ordered Hf0.5Zr0.5V2MoC3 (space group Pm, #6) by r2SCAN meta-GGA → average distance from the V site to its 3 nearest neighbors 2.036 Å
Ta7VC4 (space group Pm) by r2SCAN meta-GGA → average distance from the V site to its 3 nearest neighbors 2.066 Å